Computed values

Crystal, System, Method, Remark, Result
polar orthorhombic HfO2 (space group 29) with cation-site Gd at 6.25% and compensating O vacancies on 1.56% of the O sublattice, "epitaxially strained to the (001) plane of the polar phase at -2% biaxial strain, in its own lowest-energy orientation, single Hf30Gd2O63 SQS", r2SCAN meta-GGA, not checked against measurements, ΔE relative to the polar Pca2_1 film -23.3 meV per formula unit
"threefold-coordinated In atom (two As neighbors, one O neighbor, one dangling bond) near the Al2O3/In-terminated InAs(001) interface", "0.7 Å into the InAs from interface 2, the lower cation-terminated (001) face of InAs against Al2O3, total charge +1, reaction: In-H + H in a bond of the channel → bare In + H2", r2SCAN meta-GGA, one path at one site in one model; not checked against measurements, "ΔE‡ (forward) 0.62 eV; reverse energy barrier 1.44 eV; energy difference between final and initial states, E_f − Ei -0.82 eV"
anatase (O2Ti), "Co incorporated on the Ti sublattice (CoTi), charge 0, spin 1/2, about C2v symmetry, nucleus: O with 3 Ti at 1.93 to 1.98 Å, 3.83 Å from the atom with the most spin, mean of 4 alike", HSE06 hybrid DFT, "a lower, rearranged state exists", isotropic ¹⁷O hyperfine constant A_iso -0.93 MHz; anisotropic ¹⁷O hyperfine coupling constant b (A∥ = a + 2b) -0.82 MHz; ¹⁷O NQCC -1.30 MHz; quadrupole asymmetry parameter 0.53; Voronoi spin population of the atom 0.004 electrons; site-projected net spin of p character (PAW sphere) 0.004 electrons
Ni_3 on ML 1T-PtSe2, "putative global minimum, unreacted with the surface", DFT (PBEsol), the same calculation in r2SCAN+rVV10 missed its lab check; rests on an intact structure that is metastable against reacting with the surface, per-atom dissociation energy of the supported cluster into isolated adatoms 0.15 eV; detachment energy of one atom to an isolated adatom 0.51 eV; formation energy per atom with respect to bulk metal 1.74 eV; mean adsorption energy per atom relative to free atoms (positive = exothermic) 3.72 eV